Simulation summary

Within r²SCAN, La2OS2 (space group #62) is found to have a La phonon band center of 121 1/cm, an O phonon band center of 350 1/cm and a S phonon band center of 205 1/cm.
spinel CaY2S4 was studied in r²SCAN+rVV10, where its Ca RMS displacement per axis at 0 K equals 0.054 Å, its Y RMS displacement per axis at 0 K equals 0.043 Å and its S RMS displacement per axis at 0 K equals 0.054 Å.
Within r²SCAN + SOC, Ge3Si13 (space group P1) (remark: The undoped crystal's own electrons and holes change the coefficient by 10 μV/K or more up to 10¹⁹ per cm³ at 900 K, and the second set's often at heavier doping and lower temperature too. Those values hang on the gap, and on giving electrons and holes the same relaxation time. r2SCAN usually makes a gap too narrow. HSE06 gives these bands a gap of 1.07 eV) is found to have a 600 K thermoelectric power (TEP) without doping of -74 uV/K and a 900 K thermoelectric power (TEP) without doping of -15 uV/K.
Mg2PdO4 (space group #74) was studied in r²SCAN, where its specific heat at constant volume at 298 K equals 0.573 kJ/(kg K).
Within r²SCAN, Li2CdSiO4 (space group #31) is found to have a specific heat at constant volume at 298 K of 0.633 kJ/(kg K).
Within r²SCAN+rVV10, K4BaV2S8 (space group #72) is found to have a maximum phonon frequency of 537 1/cm, a highest LO phonon frequency at Γ of 536 1/cm, an average phonon frequency ⟨ω⟩ of 189 1/cm, a Debye temperature ΘD based on the mean phonon frequency ⟨ω⟩ of 362 K, a largest phonon DOS gap of 203 1/cm and a zero-point energy correction of 35.1 meV atom⁻¹.
Within r²SCAN and r²SCAN+rVV10, C4H8ClLiO2 (space group #19) (remark: signs depend on the cell's orientation) is found to have an electro-optic coefficient r63 of 0.31 pm/V, an electro-optic coefficient r52 of -0.09 pm/V and an electro-optic coefficient r41 of -0.01 pm/V.
Free carriers (electrons) in ordered HgTe0.75Se0.25 (space group #31) was studied in r²SCAN + SOC (remark: The undoped crystal's own electrons and holes change the coefficient by 10 μV/K or more up to 10¹⁸ per cm³ at 300 K, up to 10¹⁹ at 600 K and up to 10¹⁹ at 900 K, and the second set's often at heavier doping and lower temperature too. Those values hang on the gap, and on giving electrons and holes the same relaxation time. r2SCAN usually makes a gap too narrow. HSE06 gives these bands no gap), where its Seebeck coefficient S at T = 900 K and doping concentration 1e+18 cm⁻³ equals -68 uV/K, its Seebeck coefficient S at T = 900 K and doping concentration 1e+19 cm⁻³ equals -85 uV/K and its Seebeck coefficient S at T = 900 K and doping concentration 1e+20 cm⁻³ equals -69 uV/K.
Within r²SCAN, K2ZnH4 (space group #62) is found to have a K RMS displacement per axis at 298 K of 0.155 Å, a Zn RMS displacement per axis at 298 K of 0.129 Å and a H RMS displacement per axis at 298 K of 0.215 Å.
CdAlSbTe (space group #160) was studied in HSE06 + SOC, where its σaa/τ at zero doping and T = 900 K equals 0.00030 ×10¹⁸ per Ω m s and its c-axis electrical conductivity per relaxation time σ/τ of the undoped material at 900 K equals 0.00018 ×10¹⁸ per Ω m s.
Ba3PdAl10O20 (space group #12) was studied in r²SCAN, where its ε∞ equals 3.29, its ionic dielectric constant equals 6.70, its optical refractive index equals 1.81, its double refraction equals 0.063, its reflectivity below the band gap equals 0.084 and its electronic contribution to the polarizability equals 43.7 Å³ per formula unit.
Sr3Si2As4 (space group #15) was studied in HSE06 + SOC, where its Seebeck coefficient α (undoped, direction of maximum σ, T = 900 K) equals -804 uV/K, its undoped Seebeck coefficient along the second-best conducting direction at 900 K equals -370 uV/K and its intrinsic thermopower along the third most conductive direction at 900 K equals 73 uV/K.
Within r²SCAN + SOC, free carriers (electrons) in BaSn2IF5 (space group #51) is found to have a Seebeck coefficient S at T = 900 K and doping concentration 1e+18 cm⁻³ of -641 uV/K, a Seebeck coefficient S at T = 900 K and doping concentration 1e+19 cm⁻³ of -445 uV/K, a Seebeck coefficient S at T = 900 K and doping concentration 1e+20 cm⁻³ of -266 uV/K and a Seebeck coefficient S at T = 900 K and doping concentration 1e+21 cm⁻³ of -136 uV/K.
Within r²SCAN, ZnO (space group P63mc) is found to have a max. EO coefficient rij of 4.28 pm/V, a largest EO figure of merit n³r of 40.5 pm/V and a maximum n³r/ε with ε along the applied field of 4.33 pm/V.
AgAsTeO6 (space group P-31c) was studied in r²SCAN (remark: without LO-TO splitting), where its highest optical phonon frequency at Γ equals 720 1/cm.
Within HSE06 + SOC, free carriers (electrons) in CaP2N4 (space group #9) is found to have a Seebeck coefficient S at T = 300 K and doping concentration 1e+18 cm⁻³ of -529 uV/K, a Seebeck coefficient S at T = 300 K and doping concentration 1e+19 cm⁻³ of -334 uV/K, a Seebeck coefficient S at T = 300 K and doping concentration 1e+20 cm⁻³ of -163 uV/K and a Seebeck coefficient S at T = 300 K and doping concentration 1e+21 cm⁻³ of -90 uV/K.